DFT results

Er2Ti2O5S2 (No. 139) | r2SCAN meta-GGA | LTC in the direction of easiest heat flow at room temperature from the phonon Boltzmann equation at the r2SCAN level 7.64 W m-1 K-1
Hg2Cd2ZnSe5 (C2), temperature: 300 | r2SCAN+rVV10 | LTC in the direction of easiest heat flow at room temperature from the phonon Boltzmann equation at the r2SCAN level 0.73 W m-1 K-1 | isotropic average of the lattice thermal conductivity tensor at room temperature without isotopic disorder (phonon Boltzmann equation, r2SCAN meta-GGA) 0.66 W m-1 K-1 | proportion of heat-carrying phonon scattering due to four-phonon interactions in an r2SCAN BTE calculation at room temperature 33.2 % | phonon mean free path at 50% cumulative lattice thermal conductivity at room temperature (BTE, r2SCAN) 18.0 nm | κL along a at room temperature (BTE, r2SCAN) 0.64 W m-1 K-1 | κ_lat,b (300 K, BTE, r2SCAN) 0.66 W m-1 K-1
AgZn2InS4 (No. 121) | r2SCAN meta-GGA | LTC in the direction of easiest heat flow at room temperature from the phonon Boltzmann equation at the r2SCAN level 3.60 W m-1 K-1
Li4Ti5O12 (C2/c) | r2SCAN meta-GGA | LTC in the direction of easiest heat flow at room temperature from the phonon Boltzmann equation at the r2SCAN level 2.53 W m-1 K-1